Computed values

## BaSbAs$_2$ (C2/m, no. 12)
GGA-PBEsol results
near-Fermi-level density of states (DOS, window half-width ≈ 0.2 eV): 0.143 states/eV per atom